Calculated properties

- orthorhombic GeTe (Pnma, #62): HSE06 + SOC undoped conductivity over relaxation time (300 K) 0.00027 ×10¹⁸ per Ω m s, undoped conductivity over relaxation time (600 K) 0.075 ×10¹⁸ per Ω m s, undoped conductivity over relaxation time (900 K) 0.63 ×10¹⁸ per Ω m s
- orthorhombic AsO2 (Pnma, #62), at 300 kelvin: r2SCAN+rVV10 lattice thermal conductivity (a) 1.9 W/(m K), lattice thermal conductivity (b) 4.0 W/(m K), lattice thermal conductivity (c) 2.0 W/(m K)
- Mg2HfZrN4 (P2/m), electrons: HSE06 + SOC Seebeck coefficient at 600 K (doping 1e+18 per cm³) -578 μV/K, Seebeck coefficient at 600 K (doping 1e+19 per cm³) -381 μV/K, Seebeck coefficient at 600 K (doping 1e+20 per cm³) -194 μV/K, Seebeck coefficient at 600 K (doping 1e+21 per cm³) -60 μV/K
- NaNd2IrO6 (P21/c), at 600 K: r2SCAN frequency below which heat is carried (50%) 50 cm-1, frequency below which heat is carried (90%) 227 cm-1
- orthorhombic SrAlO(BO3) (Pccn, #56), at 600 kelvin: r2SCAN lattice thermal conductivity within one 100 nm grain (a) 1.2 W/(m K), lattice thermal conductivity within one 100 nm grain (b) 0.86 W/(m K), lattice thermal conductivity within one 100 nm grain (c) 1.7 W/(m K)
- orthorhombic Sr2YCu2AlO7 (Ima2, #46), at 600 kelvin: r2SCAN median speed (heat carriers along the worst direction) 2.8 km/s, median lifetime (heat carriers along the worst direction) 5.5 ps
- dittmarite-type KMgPO4·H2O, p-type conduction: HSE06 + SOC (remark: The holes are so heavy that they may hop rather than move in bands, which the calculation assumes) Seebeck coefficient at 900 K (doping 1e+18 per cm³) 938 μV/K, Seebeck coefficient at 900 K (doping 1e+19 per cm³) 740 μV/K, Seebeck coefficient at 900 K (doping 1e+20 per cm³) 542 μV/K, Seebeck coefficient at 900 K (doping 1e+21 per cm³) 343 μV/K
- trigonal CaCO3 (P321, #150): r2SCAN (remark: signs depend on the cell's orientation) piezoelectric strain coefficient (d11) 4.9 pC/N, piezoelectric strain coefficient (d14) -17.4 pC/N
- tetragonal ZnIn2SnSb4 (I-42m, #121): HSE06 + SOC undoped conductivity over relaxation time (a, 300 K) 0.012 ×10¹⁸ per Ω m s, undoped conductivity over relaxation time (a, 600 K) 0.22 ×10¹⁸ per Ω m s, undoped conductivity over relaxation time (a, 900 K) 0.75 ×10¹⁸ per Ω m s, undoped conductivity over relaxation time (c, 300 K) 0.011 ×10¹⁸ per Ω m s, undoped conductivity over relaxation time (c, 600 K) 0.20 ×10¹⁸ per Ω m s, undoped conductivity over relaxation time (c, 900 K) 0.67 ×10¹⁸ per Ω m s
- monoclinic Na5Hf2F13 (C2/m, #12): r2SCAN electron Frohlich coupling 4.89, electron polaron binding 239 meV, electron polaron mass 2.4 m_e, mean longitudinal polar phonon 45 meV
- triclinic InSnSe3 (P-1, #2): HSE06 + SOC undoped Seebeck coefficient (best conducting, 300 K) 1 μV/K, undoped Seebeck coefficient (best conducting, 600 K) 1 μV/K, undoped Seebeck coefficient (best conducting, 900 K) -1 μV/K, undoped Seebeck coefficient (second, 300 K) 5 μV/K, undoped Seebeck coefficient (second, 600 K) 8 μV/K, undoped Seebeck coefficient (second, 900 K) 13 μV/K
- monoclinic Ba4Bi2O (P2_1/m, #11), electron transport: HSE06 + SOC highest power factor over relaxation time (with a coefficient of at least 100 microvolt per K, 300 K) 1.5 ×10¹⁰ W/(m K² s), highest power factor over relaxation time (with a coefficient of at least 100 microvolt per K, 600 K) 7.6 ×10¹⁰ W/(m K² s)